Calculations on a 2D sheet of FeCrO₄ (uniaxially strained in-plane by -3%, normal to a shortest lattice vector) with PBE+U (remark: doubtful) yield a WF of 7.5 eV.

With GGA-PBEsol, we obtain for a 2D sheet of TiSnS₄ a WF of 6.4 eV.

With GGA-PBEsol, we obtain for a sheet of ZrNbSe2Te2 (remark: doubtful) a WF of 4.6 eV.

Calculations on a 2D sheet of WReS₄ with rSCAN yield a WF of 4.3 eV.

Calculations on a sheet of C (-1% uniaxial strain in its plane, at right angles to a shortest lattice vector) with revPBE yield a WF of 4.1 eV.

With GGA-PBEsol, we obtain for a 2D sheet of TiVSnS₆ a WF of 5.9 eV.

Calculations on a sheet of HfMoS4 with DFT-LDA yield a WF of 6.4 eV.

Calculations on a 2D sheet of SnWS₂Se₂ with GGA-PBE yield a WF of 5.7 eV.

Calculations on a sheet of ReSSe with GGA-PBEsol (remark: doubtful) yield a WF of 4.1 eV.

With GGA-PBE, we obtain for a 2D sheet of SnZrSe₂Te₂ a WF of 5.5 eV.

Calculations on a sheet of TiOCl (-2.4% biaxial strain in its plane) with GGA-PBEsol yield a WF of 5.1 eV.

Calculations on a 2D sheet of MoReTe₄ with GGA-PBE yield a WF of 4.4 eV.

Calculations on a 2D sheet of HfVS₄ (uniaxially strained in-plane by +1.6%, normal to a shortest lattice vector) with DFT-LDA yield a WF of 6.1 eV.

Calculations on a 2D sheet of PdTaVS₆ with r2SCAN meta-GGA yield a WF of 5.6 eV.

Calculations on a sheet of V2SiO2 with GGA-PBEsol yield a WF of 5.7 eV.

With DFT-LDA, we obtain for a sheet of ZrSnSe4 a WF of 6.0 eV.

Calculations on a sheet of TaS2 with GGA-PBE yield a WF of 5.1 eV.

With PBEsol+SOC, we obtain for a 2D sheet of CuCdAsBr (remark: doubtful) a WF of 5.2 eV.

With GGA-PBEsol, we obtain for a 2D sheet of HfSnS₂Se₂ a WF of 5.9 eV.

Calculations on a 2D sheet of TiSSe with WC yield a WF of 5.6 eV.

Calculations on a 2D sheet of MoReS₄ (uniaxially strained in-plane by +1%, normal to a shortest lattice vector) with GGA-PBE yield a WF of 4.5 eV.

Calculations on a 2D sheet of Fe₂SbCl (same cell size and shape as Fe₂AsCl) with GGA-PBEsol (remark: doubtful) yield a WF of 4.9 eV.

Calculations on a sheet of Ge2TeS2Se with HSE06 hybrid DFT (remark: doubtful: this k-mesh is coarse for a metal) yield a WF of 5.5 eV.